Calculated properties

a mean-field microkinetic model on rev-vdW-DF2 (worse than guessing on published processes) gives thermal atomic layer deposition of Rh on Rh(111) using [RhCl(CO)2]2 and H2O2 (doses: 10 Pa for 2 s then 100 Pa for 10 s, with 5 s purges) (remark: this model missed its lab check; the model has no sink for the precursor's carbon, so any that stays limits growth; unlimited, CVD-like growth from an endless supply of gas) a net growth per cycle (GPC) of Rh at 300 °C of 10 atoms/nm² and a net growth per cycle (GPC) of Rh at 400 °C of 230 atoms/nm².
r2SCAN ΔSCF gives a metal with a share of the trapped electrons at an O vacancy holding one H (charge -1; with two electrons trapped on metals) in amorphous In-Ga-Zn-O (In:Ga:Zn = 4:2:3) (remark: not checked against measurements; a learned potential made the glass; without the cell's charged background, about 0.2 eV higher per unit of positive charge; most sites may ionize in a larger cell; some sites include a lasting rearrangement of the glass; most sites are probably less stable than at charge +1) a mean In 3d core-level binding-energy shift over the 9 sites bonded to 3 O (relative to the In mean in the defect-free film) of -0.43 eV, a mean In 3d core-level binding-energy shift over the 10 sites bonded to 4 O (relative to the In mean in the defect-free film) of -0.42 eV and a mean In 3d core-level binding-energy shift over the 5 sites bonded to 5 O (relative to the In mean in the defect-free film) of -0.56 eV.
r2SCAN+rVV10//rev-vdW-DF2 gives Ti(N(CH3)2)2Cl2 adsorbed on Al-terminated γ-TiAl(110) precovered with 7.3 CH3 per nm² (1.37 nm² surface supercell) (remark: the same calculation in rev-vdW-DF2 missed its lab check on clean surfaces; the surface itself rearranges; the layer rearranges into a lower form than its reference; an adsorbed state may be short-lived; the slab's lower magnetic state isn't used) an adsorbate binding energy (negative = attractive) of -0.52 eV.
r2SCAN+rVV10//rev-vdW-DF2 gives the reaction Ni(Me-amd)2* → Ni(Me-amd)* + Me-amd* on Al/Ni-terminated NiAl(110) precovered with 12.2 Al per nm² (1.64 nm² cell, Me-amd: N,N'-dimethylacetamidinate) (remark: the same calculation in rev-vdW-DF2 missed its lab check on clean surfaces' barriers; the barrier may be far too high, as the top wasn't joined to the reactant; no saddle, as the path falls straight to the products; further bonds break past the saddle) an energy of the highest point on the proposed path relative to the gas-phase reactant of -4.48 eV.
optB86b-vdW gives a bilayer of GaSe-type GaInSe2 (Se-In-Ga-Se from the bottom) on ZrSe2 in AbC AbbA stacking (stacking listed bottom to top, anions in uppercase, layers strained to a common in-plane lattice constant) (remark: not checked against measurements) an electrostatic potential of the top vacuum region relative to the bottom one of 312.1 mV, an interlayer shear mode frequency in the rigid-layer approximation of 14.9 1/cm and a wavenumber of the rigid-layer breathing mode of 28.1 1/cm.
r2SCAN+rVV10 on r2SCAN geometries predicts that a-SiO2 with one OH per six Si and one extra Y atom (in charge state +1, EF = (E_VBM + E_CBM)/2, averaged over the most favourable site per cell) (remark: not checked against measurements; the glass is a bond-switching model) has a solution energy referenced to bulk Y of -3.81 eV and an insertion energy relative to an isolated Y atom of -8.15 eV.
r2SCAN ΔSCF on r2SCAN+rVV10 geometries predicts that a C atom (in C3H9O2Si; bonded to 3 H and Si) of the adsorbed product of the step O-H* + SiMe(OMe)3 → O-SiMe(OMe)2* + MeOH on hydroxylated α-cristobalite SiO2(101) (single silanols, 4.9 OH/nm²) (at a coverage of 0.61/nm²) (remark: its lab check passed, but had no case like this; the product may have lower forms) has an EB(C 1s) (adsorbate-free surface E_vac = 0, calibrated to one experimental line) of 290.55 eV.
rev-vdW-DF2 predicts that the reaction Ni(EtCp)* + H* → Ni* + EtCpH* on Al-terminated Ni2Al3(10-11) (EtCpH: 1-ethylcyclopentadiene) (remark: this method missed its lab check; the surface itself rearranges; the saddle is only one stage's, and another may be higher; DFT didn't follow the whole path) has a ΔE‡ from the separately adsorbed reactants of 2.65 eV.